Simulation summary

Compound  Space group  Functional  Result
YPtGa6  #123  r²SCAN  ⟨q_Bader⟩(Y) 1.68 e; ⟨q_Bader⟩(Pt) -1.41 e; ⟨q_Bader⟩(Ga) -0.05 e
Sc4MgCu2Ag  R-3m  r²SCAN  bare conduction-electron plasma energy E_p 3.83 eV; lowest principal unscreened plasma frequency 3.50 eV; lowest plasmon energy 12.47 eV; negative of the ratio of the real to the imaginary part of the permittivity at 633 nm 0.09; solar absorptance α_s (opaque) 44 %; daylight transmittance of a 10 nm film 39 %